First-principles data

With r2SCAN+rVV10, we obtain for a random alloy of Cd0.5Zn0.5SnAs2 in I-42d a formation energy of -0.21 eV/atom. Calculations on ordered ScSe0.25S0.75 in Cmmm with r²SCAN yield a formation energy of -2.04 eV/atom. Calculations on SbP2 in C2/m with r2SCAN+rVV10 yield a formation energy of 0.05 eV/atom. Calculations on BaNb4O6 in P4/mmm with r²SCAN yield a formation energy of -2.67 eV/atom. Calculations on a randomly substituted solid solution of GdYBiO2 in I4/mmm with r²SCAN yield a formation energy of -2.90 eV/atom. Calculations on a randomly substituted solid solution of Sc0.369Y0.631N in Fm-3m with r²SCAN yield a formation energy of -1.98 eV/atom. With r²SCAN, we obtain for a random alloy of Y5.333In0.667WO12 in R-3 a formation energy of -3.44 eV/atom. With r²SCAN, we obtain for a randomly substituted solid solution of Ru0.25Ti0.75 in P6_3/mmc (remark: The cell didn't keep the structure that is given, since the atoms of one kind of site moved 0.43 Å together, its atoms lie 0.42 Å (rms) from their sites and it was strained by 11%, so its values are those of a distorted form) a formation energy of -0.28 eV/atom. With r²SCAN, we obtain for a randomly substituted solid solution of Ba3V0.5P1.5O8 in R-3m a formation energy of -3.15 eV/atom. Calculations on SbAs2 in C2/m with r2SCAN+rVV10 yield a formation energy of 0.04 eV/atom. Calculations on beta-Mn2V2O7 with r2SCAN+U yield a formation energy of -2.33 eV/atom. With r²SCAN, we obtain for GdSnO in P4/nmm a formation energy of -2.31 eV/atom.